Task: estimate the WC result for HfVGe2 (Imm2).
Answer: average DOS within approximately ±0.2 eV of the Fermi level 0.897 states/eV per atom and average band velocity magnitude at EF 2.283 10⁵ m/s

Q: What does HSE06 hybrid DFT give for ZnHg2Cd2Se5 (No. 8) (-0.75% biaxial strain in the (001) plane)?
A: The volume is 28 Å^3/atom.

Q: What does HISS give for W2BaK2O8 (No. 166) (remark: doubtful)?
A: The reciprocal of the direction-averaged inverse hole effective mass is 4.200 mₑ.

Task: estimate the optPBE-vdW result for CdSc4C2S (P-6m2) (remark: doubtful: it includes the strain energy of another functional's geometry).
Answer: E_f -1.0 eV atom⁻¹

Task: estimate the HSE12s result for Sn3PtBa (No. 107).
Answer: volume 27 Å^3/atom

Q: What does HSE06 hybrid DFT give for Zn2La2AsSbO2 (No. 99) (+2.4% biaxial strain in the (001) plane, other dimensions held)?
A: The mean nearest-neighbor separation is 2.531 Å, the smallest first-neighbour distance of antimony is 2.740 Å and the longest center-to-vertex distance in the Sb coordination polyhedron is 2.740 Å.

Q: What does r2SCAN+D4 give for GaTlLi2S4 (No. 82)?
A: The electron effective mass m* is 0.38 mₑ.

Task: estimate the r2SCAN+rVV10 result for YAgNi (Imma).
Answer: E_f -0.2 eV atom⁻¹